DFT results

Ag1 F12 Ta2 (space group P-1)
functional: r2SCAN+rVV10
remark: the magnetic order is undecided
maximum local moment m<sub>max</sub>: 0.62 Bohr magnetons
spontaneous magnetization: 0.06 T
magnetic energy difference ΔE = E<sub>other</sub> − E<sub>FM</sub> (lowest-energy other order): 0.0 meV per magnetic atom

EuOs4B4 (space group P42/nmc)
functional: r²SCAN
magnetic moment: 0.00 μB per atom

Ba3Hg2As4 (space group C2/m)
functional: PBE
magnetic moment: 0.00 μB per atom

Al1 Be2 Li1 S4 (space group Pc)
functional: PBE
volumetric mass density: 2.20 g/cm3
decomposition energy (negative if stable): 36 meV/atom
cohesive energy per atom: 4.24 eV atom⁻¹